Simulation summary

Compound; Space group; System; Method; Remark; Result
Cd3S2Te; P3m1; (11-20) surface, 8.5 Å film; r2SCAN+rVV10; -; VBM depth below vacuum 5.86 eV
tetragonal Pt2Si; -; -; DFT-LDA; doubtful; density of states within about 0.4 eV of the Fermi energy 0.274 states/eV per atom